DFT results

formula; space group; case; functional; remark; result
gaseous Mo(CO)5(PMe3); -; name: pentacarbonyl(trimethylphosphine)molybdenum; ωB97X-D3(BJ); -; zero-point vibrational energy (ZPVE) 4.293 eV
cyclo[CH(O)CHCHCHCHCH] adsorbed on Mo(321); -; -; r2SCAN+rVV10//rev-vdW-DF2; the same calculation in rev-vdW-DF2 missed its lab check; E_f [H2O(g)/CH4(g)/H2(g) reference] 4.17 eV
wet-chemical oxidation of the germanium–silicon bond in Ge(OH)3–SiH3 (SiGe cluster model) by aqueous peracetic acid; -; stepwise oxidative pathway, 1 M etchant, 3 added explicit waters; ωB97M-V/SMD//B3LYP-D4; "this method missed its lab check; ωB97M-V's barriers for Ge and SiGe are far above those from measured etch rates"; "ΔE‡_elec(gas) contribution to ΔG‡ (25 °C) -3.7 kJ/mol; continuum solvation contribution to the Gibbs energy of activation at 25 °C 17.8 kJ/mol; ΔZPE term of the free-energy barrier ΔG‡ at 25 °C 3.2 kJ/mol; ΔH‡_thermal (25 °C, excl. ZPE) -4.8 kJ/mol; entropic contribution (−TΔS‡) to the Gibbs free energy of activation at 25 °C 62.8 kJ/mol"
dissociation of adsorbed AlHBr into AlBr* and H* on Al-terminated Al3Ti(110); -; -; harmonic transition-state theory on r2SCAN+rVV10//rev-vdW-DF2; the same calculation in rev-vdW-DF2 missed its lab check on barriers; "log10 of the forward rate constant in s⁻¹ at 200 °C 9.4; log10 of the forward rate constant in s⁻¹ at 300 °C 10.1; log10 of the forward rate constant in s⁻¹ at 400 °C 10.6; log10 of the backward rate constant in site⁻¹ s⁻¹ at 300 °C and unit coverages 10.5"
gaseous Mo(C2H4); -; name: (ethylene)molybdenum; CCSD(T)//ωB97X-D3(BJ); not checked against measurements; "VIE 7.02 eV; ionization energy (adiabatic) 6.43 eV; VEA 0.57 eV"
diamond cubic silicon; #227; (Ga_Si–Ga_Si) defect complex, charge -1, spin 1/2, about D3d symmetry, nucleus: Si with 4 Si at 2.34 to 2.36 Å, 3.88 Å from the atom with the most spin, mean of 12 alike; HSE06; the isotropic part lacks core polarization; "weakest principal silicon-29 hyperfine coupling 0.88 MHz; intermediate-magnitude principal value of the ²⁹Si hyperfine tensor 1.04 MHz; ²⁹Si A-tensor eigenvalue of greatest magnitude 1.40 MHz"
gaseous Mo(OEt); -; name: ethoxomolybdenum; ωB97X-D3(BJ); -; zero-point vibrational energy (ZPVE) 1.896 eV
In-Zn-O in the amorphous phase (In:Zn at. ratio 1:1); -; "O atom (bonded to 2 In and 2 Zn; 2.88 Å from the defect) at an O vacancy holding two H (charge +2; as one H on metal and a hydroxyl; the missing O was bonded to 2 In and 1 Zn; nearest metals Zn at 1.9 Å, In at 2.0 Å, In at 2.3 Å, In at 3.2 Å and In at 3.4 Å)"; HSE06 on r2SCAN geometries; "such values missed their lab check; a learned potential made the glass"; C_Q(¹⁷O) 2.33 MHz
α-cristobalite SiO2(101) with 4.9 single silanols per nm²; -; "C atom (bonded to H, 2 C and Y; one of 15 alike) of intact adsorbed YCp3, coverage 0.61 per nm²"; PBEsol ΔSCF on r2SCAN+rVV10 geometries; its lab check passed, but had no case like this; C 1s XPS binding energy referred to the vacuum level of the surface before adsorption and calibrated to a single measured peak 289.20 eV
gas-phase negative ion formation via e⁻ + TaH2Cl → TaHCl⁻ + H; -; -; PBE0-D3(BJ)//ωB97X-D3(BJ); "not checked against measurements; a ground state's spin is unsure"; thermodynamic threshold (T = 0 K) 1.95 eV
monoclinic hafnia; -; point defect Sn_Hf, charge -1, spin 1/2, about C1 symmetry, nucleus: O with 2 Hf at 2.02 to 2.10 Å and 1 Sn at 2.09 Å, 2.09 Å from the atom with the most spin; r2SCAN on HSE06 geometries; this charge is never the stable one; "oxygen-17 quadrupole coupling constant (QCC) -2.58 MHz; ∫(ρ↑ − ρ↓) dV over the atom's Voronoi cell 0.066 electrons"
clean m-ZrO2(-111); -; "C atom (in C3H9Si; bonded to 3 H and Si; one of 3 alike) of reacted SiMe3(NHSiMe3) (split into C3H9Si (on O) and C3H10NSi (on Zr)), coverage = 0.75/nm2"; r2SCAN on r2SCAN+rVV10 geometries; other products may be lower; "C Bader charge (ground state) -0.73 e; q_Bader(C) with the core hole (hole charge included) -1.40 e; gain in QTAIM electron population of the adsorbate due to the core hole (exaggerates the charge transfer) 0.11; initial-state ΔBE(C 1s) range across like atoms (max − min) 0.17 eV"
clean TiN(100) versus NH2/NH-terminated amorphous Si3N4 (4.3 and 4.3 nm⁻², respectively); -; "initial uptake of bis(ethylcyclopentadienyl)ruthenium after the inhibitor 1,2,4-triazole (100 Pa; a full layer wherever it stays), p_precursor = 10 Pa"; transition-state theory on optB88-vdW//r2SCAN+rVV10 (no better than guessing on published processes); "r2SCAN+rVV10 missed its lab check on sticking probabilities; first steps on ideal surfaces, not a film's selectivity; one patch of a glass that a learned potential made; the slab has a lower form; this approach missed its lab check on selectivity; uptake on Si3N4 is rough; uptake on TiN(100) may be too low"; "decimal log of the ratio of uptake rates on TiN(100) and on Si3N4 at 150 °C -14.5; decimal log of the ratio of uptake rates on TiN(100) and on Si3N4 at 250 °C -11.6; decimal log of the ratio of uptake rates on TiN(100) and on Si3N4 at 350 °C -3.4"
the reaction CH2NH2* → CH2NH* + H* on Al/Ni-terminated NiAl(110); -; -; optB88-vdW//rev-vdW-DF2; the same calculation in rev-vdW-DF2 missed its lab check; barrier height from the adsorbed reactant to the transition state 1.06 eV
F dopant at the O site of amorphous Ga-Zn-O with cation ratio Ga:Zn = 2:1; -; in place of an O atom that was bonded to Ga at 1.85 and 2.03 Å and Zn at 2.12 and 2.15 Å, Fermi level at the bottom of the conduction band, with 1/2 F2 and 1/2 O2 as references; r²SCAN; "a learned potential made the glass; not checked against measurements; one site in one model; includes a lasting rearrangement of the glass"; formation energy in charge state -1 0.77 eV
Ir(C2H5)F5* + H* → IrF5* + C2H6* on IrAl(110) (Al/Ir termination); -; -; harmonic transition-state theory on rev-vdW-DF2; "this method missed its lab check on barriers; only an estimate, as no saddle converged"; "log10 of the forward rate constant in site⁻¹ s⁻¹ at 200 °C and unit coverages 1.1; log10 of the forward rate constant in site⁻¹ s⁻¹ at 300 °C and unit coverages 3.0; log10 of the forward rate constant in site⁻¹ s⁻¹ at 400 °C and unit coverages 4.4; log10 of the backward rate constant in site⁻¹ s⁻¹ at 300 °C and unit coverages -6.4"
dissociation of adsorbed CH3CH2CH into CH3CH2C* and H* on Al-terminated Al3Ta(110); -; -; optB88-vdW//rev-vdW-DF2; not checked against measurements; reaction energy E_rxn, non-interacting separate adsorbates 0.56 eV
amorphous oxide with a metal composition of In:Ga:Zn = 4:2:3; -; "Zn atom (bonded to 4 O; 3.28 Å from the defect) at an O vacancy holding two H (charge 0; as two H on metals; the missing O was bonded to 3 In and 1 Zn; nearest metals Zn at 2.1 Å, In at 2.2 Å, In at 2.3 Å, In at 2.5 Å and Zn at 3.1 Å)"; HSE06 on r2SCAN geometries; "such values missed their lab check; a learned potential made the glass"; ⁶⁷Zn quadrupole coupling C_Q (eQV_zz/h) 15.9 MHz
Ge in place of one Ir atom 2.2 Å below the Ir(111) surface; -; -; rev-vdW-DF2; this method missed its lab check on pure metals; "reaction energy ΔE for host + Ge(s) → Ge-substituted host + Ir(s) 0.30 eV; segregation energy E_seg with respect to the same type of site at a depth of 4.4 Å (negative if this site is favoured) -0.33 eV"
a-Al2O3 (7.2 OH/nm²); -; "reaction O-[C4H12NSi]* + Mo(NMe2)4 → O-Mo(NMe2)3* + [C4H12NSi]NMe2 (Mo(NMe2)4 = tetrakis(dimethylamido)molybdenum) at a full inhibitor layer of bis(dimethylamino)dimethylsilane (bound by SiMe2(NMe2)2 + H* → SiC4H12N* + C2H7N; 1.8 per nm²), less one molecule per cell,, 10 Pa gas pressure, 1.11 nm² cell"; transition-state theory on HSE06-D3(BJ)//r2SCAN+rVV10; "not checked against measurements; from a constrained structure, not a true saddle; its electronic state is in doubt; one patch of a glass that a learned potential made; the slab has a lower form; the true top may be higher; with estimated vibrations"; "log10 of the net turnover frequency in s⁻¹ at 150 °C, neglecting competing reactions -20.2; log10 of the net turnover frequency in s⁻¹ at 250 °C, neglecting competing reactions -17.4; log10 of the net turnover frequency in s⁻¹ at 350 °C, neglecting competing reactions -15.5"
Hf0.5Zr0.5O2:Ce (Pca2₁, Ce on 12.5% of cation sites); -; zero pressure, one Hf14Zr14Ce4O64 SQS; PBEsol; not checked against measurements; mean optical dielectric constant 5.66
the gas-phase dissociative ionization e⁻ + GeOBr → GeBr + O⁺ + 2 e⁻; -; -; ωB97M-V//ωB97X-D3(BJ); not checked against measurements; thermodynamic threshold (T = 0 K) 17.76 eV
ruthenium aluminide; #221; stretched along [111], otherwise unconstrained; PBEsol; past the first instability in r2SCAN; "Cauchy stress at 15% tensile strain 24.1 GPa; Cauchy stress at 17.5% tensile strain 24.3 GPa; Cauchy stress at 20% tensile strain 24.0 GPa; Cauchy stress at 22.5% tensile strain 23.9 GPa; Cauchy stress at 25% tensile strain 24.1 GPa; Cauchy stress at 27.5% tensile strain 24.0 GPa"
amorphous oxide with a metal composition of In:Ga:Zn = 10:1:1; -; "O atom (neighbours Ga at 1.90 Å (which has 4 O), In at 2.09 Å (5 O), In at 2.29 Å (6 O), In at 2.29 Å (4 O); 2.69 Å from the defect) at an O vacancy (charge 0; the missing O was bonded to 3 In; nearest metals In at 2.0 Å, In at 2.1 Å, In at 2.3 Å, In at 2.9 Å and Zn at 3.2 Å)"; r2SCAN with half a core hole; "such values missed their lab check; a learned potential made the glass; it may ionize in a larger cell"; "defect-induced shift of the same atom's O K-edge onset -1.02 eV; O K-edge XAS spectral centroid relative to that of the same atom in the absence of the defect -0.44 eV"
Cl replacing Sc at the coincidence heterointerface of Al3Sc(111) and the Ta-terminated (0001) face of WC-prototype TaN; -; A = 0.87 nm² per solute, coincidence lattice of 1:4 surface meshes, azimuthal rotation 0°, TaN strained by -1.6% and -1.6%; PBEsol; "the same calculation in r2SCAN missed its lab check; an idealized interface, with no sites tried inside the TaN; the conductor would break within itself first"; free-surface minus interface segregation energy per solute atom (Rice-Wang, negative = embrittling), with the solute on the Al3Sc fracture surface -1.68 eV
gas-phase dissociation CHF2CF2CH2F⁻ (in loosely held pieces) → CH2FCF2 + CHF2⁻; -; parent molecule: 1,1,2,2,3-pentafluoropropane; ωB97M-V//ωB97X-D3(BJ); "not checked against measurements; the ion is at best metastable"; D(0 K) 3.21 eV
β-Si3N4(0001) with surface densities of 6.0 nm⁻² NH2 and 6.0 nm⁻² NH, following replacement of 6.0 nm⁻² NH2 with F; -; removal of one surface atom as SiF4(g), 1.50 nm² surface cell; HSE06//r2SCAN+rVV10; "not checked against measurements; an upper bound"; E_removal (easiest site found, any ligands from the surface) 8.25 eV
MeSH adsorbed on bare Ru(0001); -; associative (non-dissociative) adsorption at 0.99 nm⁻²; rev-vdW-DF2; "the same calculation in r2SCAN+rVV10 missed its lab check; at best metastable, as a reacted form is lower in r2SCAN+rVV10"; Ead (negative values indicate attraction to the surface) -1.60 eV
clean Si(001)-2×1, strained by +3.0% in its plane; -; reaction Al (adatom) + Si (top layer) → Al (top layer) + Si (adatom) (an adatom's exchange into the top layer), 2.51 nm² cell; r2SCAN+rVV10; "not checked against measurements; a bare dimer is flat rather than buckled in some state; its electronic state is in doubt; on this stretched face a flat dimer may be lower"; "Ea 1.07 eV; ΔE‡_rev 1.01 eV"
reaction Ta(CH3)* → Ta* + CH3* on N-terminated ε-TaN(10-11); -; -; harmonic transition-state theory on optB88-vdW//rev-vdW-DF2; the same calculation in rev-vdW-DF2 missed its lab check on barriers; "log10 of the forward rate constant in s⁻¹ at 200 °C 1.2; log10 of the forward rate constant in s⁻¹ at 300 °C 3.0; log10 of the forward rate constant in s⁻¹ at 400 °C 4.3; log10 of the backward rate constant in site⁻¹ s⁻¹ at 300 °C and unit coverages 7.5"
ZrO2:C (Pca2₁, C on 6.25% of cation sites); -; zero pressure, one Zr30C2O64 SQS; LDA; not checked against measurements; mean optical dielectric constant 5.32
the gas-phase dissociative ionization e⁻ + InCl2(NEt2) → InCl2⁺ + NEt2 + 2 e⁻; -; -; PBE0-D3(BJ)//ωB97X-D3(BJ); not checked against measurements; thermodynamic threshold (T = 0 K) 10.35 eV